MACE-MPA-0 (machine-learned potential) gives TiV5Pd3 in Fmm2 (remark: doubtful: it relaxed to a cell whose proportions differ from the given one's by over 8%) a formation energy of -0.12 eV/atom. r²SCAN predicts that a (11-20)-oriented surface of rhombohedral Co4Pd in R-3m (6.3 Å thick film) has a mean distance to the nearest neighbour of 2.381 Å, a distance between the film's outermost nuclei of 5.573 Å and a shortest distance between two atoms of 2.293 Å. PBEsol+DMFT predicts that Ba3Ta2TiO9 in P-3m1 has a largest lasting moment of a d shell in the paramagnet of 0.406 μB, a largest instantaneous moment of a d shell of 1.374 μB and a mass enhancement of the quasiparticles of 1.367. PET-OMAD-S (machine-learned potential) predicts that phosphorus substituting for boron in orthorhombic Pd2B in Pnnm (1 of 8 replaced) has a substitution energy of 0.01 eV. HISS gives a (11-20)-oriented surface of rhombohedral YNi4GaAl2 in R-3m (6.0 Å thick film) a density of states within about 0.2 eV of the Fermi level of 0.418 states/eV per atom. MACE-MPA-0 (machine-learned potential) predicts that Ag substituting for Ir (next to 4 Ir and 8 Ta) in Ta3WIr4 in Pmmm (1 in 16) has a substitution energy of 2.01 eV. r²SCAN predicts that molybdenum substituting for palladium in L12 Pd3Sn (1 of 24 replaced) (remark: doubtful: the moment doesn't fit the electron count, so bands are partly filled on this k-mesh) has a theoretical gap between filled and empty levels of 0.000 eV. HSE06 gives a neutral vacant oxygen site (site 2 of 3) in orthorhombic HfTiSi2O8 in C222 (48 atoms per supercell, pure elements as reference) a formation energy of 5.83 eV. r²SCAN predicts that iron substituting for magnesium in tetragonal MgC2 in P4_2/mnm (1 of 16 replaced) has a net spin moment of the cell of 2 μB and a largest spin moment on one atom of 1.954 μB. rVV10 predicts that a (010)-oriented surface of orthorhombic UCoGe in Pnma (6.5 Å thick film) has a work function of 3.88 eV. PBEsol+U predicts that Cu substituting for Si in Zn2SiO4-V in Imma (1 in 4) has a net spin moment of the cell of 3.001 μB and a largest spin moment on one atom of 0.860 μB. r²SCAN predicts that the (110) surface of Ba5Sr4Mg in P4/mmm (12.3 Å film) (remark: doubtful) has a density of states within about 0.2 eV of the Fermi level of 1.375 states/eV per atom. HSE06 gives triclinic La4InGa3O12 in P-1 a volume of 12.4 Å³/atom. r²SCAN gives rhombohedral In3Ga2P2Sb3 in R3m a volume of 28.9 Å³/atom. PBEsol+DMFT predicts that trigonal NaMgCuF6 in P312 has a largest lasting moment of a d shell in the paramagnet of 1.791 μB and a largest instantaneous moment of a d shell of 1.839 μB. r²SCAN predicts that orthorhombic SrIrSi2Ge in Fmm2 has a volume of 18.9 Å³/atom. PBEsol predicts that a (100)-oriented surface of tetragonal ZrPd2Al5 in I4/mmm (6.1 Å thick film) has a surface energy of 1.77 J/m2. SOGGA11 gives a neutral Pd vacancy (site 3 of 5) in Pd14SnSb in P4/mmm (32-atom cell) a density of states within about 0.4 eV of the Fermi level of 1.059 states/eV per atom. r2SCAN+rVV10 gives Pt substituting for Si in chalcopyrite ZnSiP2 in I-42d (1 in 10) a theoretical widest gap near the Fermi level of 0.794 eV and a theoretical gap between filled and empty levels of 0.112 eV. In experiments on undoped ZnSiP2 (chalcopyrite, I-42d), the band gap is 2.07 eV (pseudodirect). HISS gives C15 NbCo2 in Fd-3m a density of states within about 0.4 eV of the Fermi level of 0.696 states/eV per atom. PBEsol predicts that a (10-10)-oriented surface of rhombohedral Sc4Ni2ZnGa in R-3m (3.9 Å thick film) has a work function of 3.36 eV. PBEsol predicts that a (110)-oriented surface of cubic ZrRhZnIn in F-43m (4.6 Å thick film) has a surface energy of 1.48 J/m2. PBEsol+DMFT predicts that a (110)-oriented surface of orthorhombic Mn2PtPd in Pmmm (4.4 Å thick film) (remark: not the ground state) has a largest lasting moment of a d shell in the paramagnet of 4.126 μB and a largest instantaneous moment of a d shell of 4.197 μB. PBEsol gives the (10-10) surface of La2RuIr3 in P63/mmc (14.1 Å film) a density of states within about 0.2 eV of the Fermi level of 0.865 states/eV per atom. SCAN+rVV10 gives a (010)-oriented surface of monoclinic TiV4Cr in C2/m (10.4 Å thick film) (remark: doubtful: it includes the strain energy of another functional's geometry) a surface energy of 2.70 J/m2. r²SCAN predicts that the (110) surface of Ir3Pt in P4/mmm (3.8 Å film) has a mean distance to the nearest neighbour of 2.592 Å, a distance between the film's outermost nuclei of 1.921 Å and a shortest distance between two atoms of 2.557 Å. MS-PBEl predicts that the (10-10) surface of Sc2As in P-62m (6.3 Å film) has a work function of 3.37 eV. LDA predicts that thallium substituting for tin (2-fold site) in monoclinic Sn2InSbSe5 in P2_1 (1 of 8 replaced) (remark: doubtful: it includes the strain energy of another functional's geometry) has a substitution energy of 0.28 eV. BEEF-vdW gives a (100)-oriented surface of tetragonal U2Rh2In in P4/mbm (3.8 Å thick film) a net magnetic moment of 0.92 μB/atom. HSE06 predicts that neutral bismuth on the molybdenum site in rhombohedral MoBiF6 in R-3 (32 atoms per supercell) has a theoretical widest gap near the Fermi level of 3.482 eV, a theoretical gap between filled and empty levels of 3.482 eV, a net spin moment of the cell of 9 μB and a largest spin moment on one atom of 1.998 μB. HSE06 predicts that sulfur substituting for boron in orthorhombic W2NiB2 in Immm (1 of 14 replaced) (remark: doubtful: it includes the strain energy of another functional's geometry) has a substitution energy of 3.35 eV. PET-MAD-S 1.6 (machine-learned potential) predicts that rhombohedral TlLaIn2Cl6 in R3 has a formation energy of -1.71 eV/atom.